Mg2Ag5Cd in P4/mmm was studied in r²SCAN+rVV10, where its shear modulus equals 22 GPa and its Young's modulus equals 62 GPa.

ScInSe2 in R-3m was studied in DFT-HSE06, where its volume equals 25.6 Å³ per atom.

Within r²SCAN+rVV10, ordered Zr0.5Ti0.5B2 in P6/mmm is found to have a volume of 9.4 Å³ per atom.

Mg2Ag6In intermetallic in P42/mnm was studied in DFT-r2SCAN, where its formation energy equals -0.12 eV per atom.

Cd7Zn8GeSe8S8 in P1 was studied in G0W0 with spin-orbit coupling, where its theoretical band gap equals 1.63 eV.

Within DFT-PBEsol, V7In in I4/mmm is found to have a formation energy of 0.06 eV per atom.

Within DFT-r2SCAN, platinum mercury phosphide (Pt5HgP) in P4/mmm is found to have a shear modulus of 57 GPa and a Young's modulus of 158 GPa.

Within DFT-HSE06, La4Ga2O9 cuspidine is found to have a theoretical least direct gap of 5.37 eV, a theoretical band gap with spin-orbit coupling of 5.36 eV, a density of 5.70 g/cm³ and an energy above competing phases of -20 meV/atom.